Calculated properties

Q: What does HSE06 give for an O atom (bonded to 3 Al at 1.77 to 1.88 Å; 4.1 Å from the defect's centre; 3.7 Å into the amorphous Al2O3 from the interface) at an O vacancy with added 2 F (charge 0; 2.4 Å into the amorphous Al2O3 from the interface) in a stack of a-Al$_2$O$_3$-coated a-InGaZnO$_4$ (remark: one small model of the interface)?
A: The intrinsic-atomic-orbital (IAO) charge of O (ground state) is -0.88 e.

Task: estimate the HSE06 result for an O atom (bonded to 2 Al at 1.82 to 1.91 Å, 1 In at 2.16 Å and 1 Zn at 2.18 Å; 2.5 Å from the defect's centre; 0.6 Å into the amorphous Al2O3 from the interface) at an O vacancy (charge +2; 0.4 Å into the amorphous Al2O3 from the interface) in a stack of amorphous Al2O3 on amorphous In3GaZn2O8 (remark: one small model of the interface; includes a wider rearrangement of the stack).
Answer: intrinsic-atomic-orbital (IAO) charge of O (ground state) -0.93 e

Q: What does HSE06 give for an O atom (bonded to 2 Si at 1.61 to 1.63 Å with an angle of 149°; 2.2 Å from the defect's centre; at the Si0.75Ge0.25/SiO2 interface at the channel's lower face) at a Si dangling bond (backed by two Ge and one O) with added Br (charge 0; 0.6 Å into the amorphous SiO2 from the Si0.75Ge0.25/SiO2 interface at the channel's lower face) in a stack of HfO$_2$/SiO$_2$ on (001) Si$_{0.75}$Ge$_{0.25}$ coherently strained to silicon (remark: one small model of the interface; the alloy is an ordered stand-in)?
A: The intrinsic-atomic-orbital (IAO) charge of O (ground state) is -0.90 e.

Q: What does HSE06 on HSE06+D3(BJ) geometries give for an O atom (bonded to 3 Hf at 2.15 to 2.31 Å; 0.0 Å from the defect's centre; 2.0 Å into the amorphous HfO2 from the interface) at an O dangling bond (backed by three Hf) (charge -1; 2.0 Å into the amorphous HfO2 from the interface) in a stack of a-HfO$_2$ on monolayer MoS$_2$ (remark: one small model of the interface)?
A: The intrinsic-atomic-orbital (IAO) charge of O (ground state) is -0.88 e.

Task: estimate the HSE06 result for an O atom (bonded to 2 Hf at 2.12 to 2.20 Å and 2 Zr at 2.15 to 2.21 Å; 2.4 Å from the defect's centre; 5.2 Å into the orthorhombic Hf0.5Zr0.5O2 from the interface) at an O vacancy (charge -2; 5.9 Å into the orthorhombic Hf0.5Zr0.5O2 from the interface) in a stack of Hf$_{0.5}$Zr$_{0.5}$O$_2$ (orthorhombic, (100) orientation) on SiO$_2$ (amorphous) (remark: one small model of the interface; the alloy is an ordered stand-in).
Answer: intrinsic-atomic-orbital (IAO) charge of O (ground state) -0.77 e

Task: estimate the HSE06 result for an O atom (bonded to 2 Zn at 1.93 to 2.03 Å, 1 Ga at 1.95 Å and 1 In at 2.04 Å; 2.6 Å from the defect's centre; 3.4 Å into the amorphous InGaZnO4 from the interface) at an O vacancy with added Cl (charge +1; 3.3 Å into the amorphous InGaZnO4 from the interface) in a stack of a-SiO$_2$-coated a-InGaZnO$_4$ (remark: one small model of the interface; includes a wider rearrangement of the stack).
Answer: intrinsic-atomic-orbital (IAO) charge of O (ground state) -1.00 e

Task: estimate the HSE06 result for an O atom (bonded to 1 Al at 1.80 Å and 2 Hf at 2.08 to 2.24 Å; 2.4 Å from the defect's centre; 0.8 Å into the amorphous HfO2 from the interface) at interstitial H (charge -1; 0.2 Å into the amorphous HfO2 from the interface) in a stack of amorphous HfO2 on amorphous Al2O3 (remark: one small model of the interface; includes a wider rearrangement of the stack).
Answer: intrinsic-atomic-orbital (IAO) charge of O (ground state) -0.84 e

Q: What does HSE06 give for an O atom (bonded to 1 Si at 1.66 Å and 1 P at 1.66 Å with an angle of 151°; bonded to the added P; 0.1 Å into the Si0.5Ge0.5 from the Si0.5Ge0.5/SiO2 interface at the channel's upper face) at a Si dangling bond (backed by one Ge, one O and one Si) with P in place of the Si (charge 0; 0.5 Å into the Si0.5Ge0.5 from the Si0.5Ge0.5/SiO2 interface at the channel's upper face) in a stack of HfO$_2$/SiO$_2$ on (001) Si$_{0.5}$Ge$_{0.5}$ coherently strained to silicon (remark: one small model of the interface; the alloy is an ordered stand-in)?
A: The intrinsic-atomic-orbital (IAO) charge of O (ground state) is -0.85 e.